First-principles data

| Formula | Symmetry | System | Functional | Remark | Result |
|---|---|---|---|---|---|
| gas-phase dissociative ionization e⁻ + Ir(C5Me5)(CO) → Ir(C5Me5) + CO⁺ + 2 e⁻ | - | - | B2GP-PLYP-D3(BJ)//ωB97X-D3(BJ) | not checked against measurements; a ground state's spin is unsure | thermochemical threshold E$_{th}$(0 K) 17.10 eV |
| surface reaction SiH$_{4}$* → SiH$_{3}$* + H* over Ru(0001) in the presence of 1.9 adsorbed acac groups per nm² | - | 1.59 nm² cell, acac: acetylacetonate | harmonic transition-state theory on rev-vdW-DF2 | this method missed its lab check on clean surfaces' barriers; a bond is so stretched that an adsorbate may be little more than its pieces; may be too fast, as any rise to the separated fragments isn't counted | log10 of the reverse rate constant in s⁻¹ at 300 °C, per site at unit coverages 9.3 |
| Al$_{0.83}$Sc$_{0.17}$N with 12.5% cation-site Gd doping in the layered-hexagonal (h-BN-type) phase, layers held planar | - | fully relaxed Al$_{34}$Sc$_{8}$Gd$_{6}$N$_{48}$ supercell, one special quasi-random structure | r²SCAN+rVV10 | - | effective coordination number of nitrogen 4.2; average bond distance of N to its bonded neighbors 2.011 angstrom |
| TiN(100) (clean surface) | - | inhibitor layer of methoxytrimethylsilane (bound by SiMe3(OMe) → SiC4H11O* + ½ H2), simulation cell cross-section 1.78 nm² | rev-vdW-DF2//r²SCAN+rVV10 | r2SCAN+rVV10 missed its lab check on layers' densities and losses; its electronic state is in doubt; this layer may not form | number of molecules per unit area at saturation (until sites run out or further molecules gain over 0.5 eV less than the first) 2.2 molecules per nm² |
| gas-phase protolysis Ni(CH2CHCH2)Cp + HCOOH → Ni(CH2CHCH2)(HCOO) + CpH | - | - | ωB97M-V//ωB97X-D3(BJ) | - | Eckart tunnelling correction κ for the highest-energy TS at 100 °C 4.5; Eckart tunnelling correction κ for the highest-energy TS at 200 °C 2.5; Eckart tunnelling correction κ for the highest-energy TS at 300 °C 1.8; Eckart tunnelling correction κ for the highest-energy TS at 400 °C 1.6 |
| aqueous conversion of [Sr(C3H2O4)(H2O)6] (square antiprismatic, singlet, ligand bound by 2 carboxyl O) to [Sr(C3H2O4)(H2O)6] (capped trigonal prismatic, singlet, ligand bound by 1 carboxyl O) | - | ligand, in any protonation state: malonate | LC-ωPBE-D3(BJ)/SMD//B3LYP-D4 with no outer waters | not checked against measurements | ΔG°(25 °C) 4.1 kJ mol⁻¹ |
| N–Sb pair (neutral atoms, isolated) | - | lowest-lying electronic state obtained | scalar-relativistic r²SCAN | - | energy of the second-lowest electron configuration found relative to the lowest at r = 0.45 Å 0.02 eV; energy of the second-lowest electron configuration found relative to the lowest at r = 0.5 Å 0.74 eV; energy of the second-lowest electron configuration found relative to the lowest at r = 0.6 Å 0.01 eV; energy of the second-lowest electron configuration found relative to the lowest at r = 0.9 Å 0.62 eV; energy of the second-lowest electron configuration found relative to the lowest at r = 1 Å 0.38 eV; energy of the second-lowest electron configuration found relative to the lowest at r = 1.1 Å 0.90 eV |
| o-hafnia | No. 29 | H-N pair (H$_\text{i}$–N$_\text{O}$), lowest-energy configuration for each charge state | DFT-HSE06 | not checked against measurements | lowest principal elastic dipole moment at charge +2 and E$_{F}$ = E$_{v}$ (positive sign: defect expands the lattice) 5.1 eV; middle of the three eigenvalues of the elastic dipole P, charge state q = +2, Fermi level pinned at the VBM, P > 0 for expansion 8.7 eV; largest principal value of the elastic dipole tensor in charge state +2 with the Fermi level at the VBM (positive for lattice expansion) 14.9 eV |